DFT results

- fluorinated monoclinic HfO₂(1̄11) surface (18.3 F/nm²), intact adsorbed XeF2, surface coverage 0.76 nm⁻²: r2SCAN on r2SCAN+rVV10 geometries (remark: the surface is metastable, as it has a lower form; a bond of the surface opens) vacuum level with the adsorbate relative to that of the adsorbate-free surface -0.61 eV
- wurtzite ZnO(101̄0) bearing 11.9 F per nm² after fluorination, intact adsorbed SiMe3(NMe2), surface coverage 0.75 nm⁻²: r2SCAN on r2SCAN+rVV10 geometries (remark: the surface is metastable, as it has a lower form; a bond of the surface opens) vacuum level with the adsorbate relative to that of the adsorbate-free surface -1.67 eV